crystal, symmetry, system, functional, remark, result
ScZr₃, Pm3̄m, -, "Meep, on r²SCAN+rVV10", -, polarization extinction ratio (PER) of the wire grid at 248 nm 22.3 dB; WGP transmission T (λ = 248 nm) 51 %
CN₄Th₂, P3̄m1, temperature: 300, hybrid DFT (HSE06), -, "highest principal lattice thermal conductivity at 300 K from the Peierls–Boltzmann equation with the HSE06 hybrid functional 10.59 W/m-K; average lattice thermal conductivity without isotope scattering at 300 K from the Boltzmann transport equation using HSE06 8.69 W/m-K; 4ph share of the total scattering rate of heat-carrying phonons at 300 K (HSE06 phonon BTE) 15.0 %; phonon mean-free-path at a normalised accumulated thermal conductivity of 0.5 at 300 K (Peierls–Boltzmann equation, HSE06) 32.2 nm; κL along a at 300 K (HSE06, BTE) 10.59 W/m-K; phononic thermal conductivity κph parallel to the crystallographic b axis at 300 K from the BTE at the HSE06 level 10.59 W/m-K"
Ga2GeTe, I-42d, -, "r²SCAN, of the electrons alone, at long wavelengths", -, n_max − n_min 0.025; refractive index (RI) 3.717
CdCu₂SSnTe₃, Cm, -, r²SCAN+rVV10, -, "lattice thermal conductivity along the a axis at 300 K from the Boltzmann transport equation with r2SCAN 4.41 W/m-K; lattice contribution to the thermal conductivity along b at 300 K (Boltzmann transport, r2SCAN meta-GGA) 4.07 W/m-K; phonon thermal conductivity along the c axis at 300 K from r2SCAN Boltzmann transport calculations 3.67 W/m-K; MFP below which phonons contribute 50% of κ_lat at 300 K (r²SCAN, BTE) 91.1 nm; mean κ_lat at 300 K with no phonon–isotope scattering (r2SCAN phonon BTE) 3.97 W/m-K; relative weight of four-phonon processes in the scattering of heat-conducting phonons at 300 K (r2SCAN Boltzmann transport) 16.6 %"
Cd₂CuGaTe₄, I4̄, -, r²SCAN+rVV10, -, ρ 5.90 g/cm³; E_compound − E_competing phases 12 meV/atom; cohesive energy per atom 2.87 eV per atom
Bi₂Fe₂Ga₂O₉, Pbam, -, r²SCAN+U, -, ρ 6.70 g/cm³; E_compound − E_competing phases 8 meV/atom
AlPSeZn, R3m, -, "derived from AMSET without the carriers' screening of phonons (r²SCAN's bands fitted to HSE06's, with spin-orbit coupling), and from the phonons' Boltzmann equation (r²SCAN+rVV10)", -, "dimensionless figure of merit at 900 K, optimized over hole concentration, with the phonon thermal conductivity scaled from 300 K 0.288"
B₂Co₉Ge₄, I4̄2m, -, "r²SCAN+DMFT at 600 K with a fixed double counting, paramagnetic, with an assumed rate for phonons", with mostly assumed scattering, DMFT resistivity at 600 K 96 micro-ohm cm; paramagnetic-state thermoelectric power at 600 K from dynamical mean-field theory -20 μV/K